Simulation summary

1. CuI$_2$O$_6$ (P2$_1$), S$_\text{O}$ (site 3 of 6), on 1 of 24 sublattice sites: PBEsol net spin moment of the cell 4 μB, largest spin moment on one atom 0.608 μB
2. InSiTe$_3$ (P$\bar{3}$1m), Bi$_\text{Si}$, dopant: Bi, 8.33%: M06-SX net spin moment of the cell 1 μB, largest spin moment on one atom 0.127 μB
3. weberite-type La$_3$NbO$_7$ (Pnma), Eu$_\text{La}$ (6-fold site), on 1 of 12 sublattice sites: PBEsol net spin moment of the cell 6 μB, largest spin moment on one atom 6.085 μB
4. tetragonal yttrium sulfofluoride, As$_\text{S}$, on 1 of 8 sublattice sites: PBEsol (remark: doubtful: the moment doesn't fit the electron count, so bands are partly filled on this k-mesh) net spin moment of the cell 0.556 μB, largest spin moment on one atom 0.234 μB
5. Ag$_6$NiF$_8$ (R$\bar{3}$), He$_\text{i}$ (q = 0), supercell size: 30 atoms: HSEsol net spin moment of the cell 4 μB, largest spin moment on one atom 1.770 μB
6. LaAgCdP$_2$ (P3m1), Ni$_\text{Ag}$, on 1 of 9 sublattice sites: PBEsol (remark: doubtful: the k-mesh, or the interpolation on it, may be too coarse) net spin moment of the cell 0.500 μB, largest spin moment on one atom 0.230 μB
7. Sr$_3$CoZnO$_6$ (R$\bar{3}$c), In$_\text{Zn}$, on 1 of 4 sublattice sites: r2SCAN net spin moment of the cell 3 μB, largest spin moment on one atom 0.707 μB
8. In$_2$Ga$_4$P$_3$Sb$_3$ (P3m1), V$_\text{P}$ (q = 0) (next to 1 Ga and 3 In), supercell size: 48 atoms: r2SCAN (remark: doubtful) net spin moment of the cell 0.288 μB, largest spin moment on one atom 0.032 μB
9. ZnMn$_3$O$_7$ (R$\bar{3}$), Li$_\text{Zn}$, on 1 of 4 sublattice sites: PBEsol (remark: not the ground state) net spin moment of the cell 35 μB, largest spin moment on one atom 2.513 μB
10. ordered Mg$_{0.5}$Zn$_{0.5}$S$_{0.875}$Se$_{0.125}$ (P3m1), V$_\text{Zn}$ (q = 0) (site 2 of 4), supercell size: 48 atoms: r2SCAN net spin moment of the cell 1.999 μB, largest spin moment on one atom 0.345 μB
11. ZnPo (F-43m), neutral Zn interstitial, 32-atom cell: SCAN0 net spin moment of the cell 0.000 μB, largest spin moment on one atom 0.000 μB
12. ordered Sc$_{0.125}$In$_{0.75}$Ga$_{0.125}$N (C2/m), V$_\text{In}$ (q = 0) (site 2 of 3), supercell size: 32 atoms: PBEsol net spin moment of the cell 2.907 μB, largest spin moment on one atom 0.331 μB
13. Sc2ZnSnN4 (Pm), neutral Sn vacancy, 32-atom cell: r²SCAN+D3(BJ) (remark: doubtful) net spin moment of the cell 2 μB
14. monoclinic lutetium sesquioxide (C2/m), P$_\text{O}$ (site 2 of 5), on 1 of 18 sublattice sites: PBEsol+D3 net spin moment of the cell 1 μB, largest spin moment on one atom 0.429 μB
15. ordered In$_{0.5}$Ga$_{0.5}$Se$_{0.5}$Te$_{0.5}$ (P6$_3$mc), Zn$_\text{In}$, on 1 of 8 sublattice sites: LDA+U (remark: doubtful) net spin moment of the cell 0.407 μB, largest spin moment on one atom 0.021 μB
16. post-perovskite MgGeO3 (Cmcm), Nb substituting for Ge, 1 in 6: TASK net spin moment of the cell 1 μB, largest spin moment on one atom 0.765 μB